[PBEsol on HSE06 geometries] monoclinic zirconium(IV) oxide in P21/c, nearest-neighbor Cl_O–Sc_Zr pair, charge +1, spin 1/2, on the O site with 3 Zr at a mean 2.09 Å, about C1 symmetry, nucleus: Zr with 7 O at 2.06 to 2.26 Å, 2.26 Å from the atom with the most spin (remark: this charge is never the stable one; the isotropic part is numerically unsure by about 3 MHz; the isotropic part lacks core polarization): isotropic hyperfine parameter a for zirconium-91 = 6.27 MHz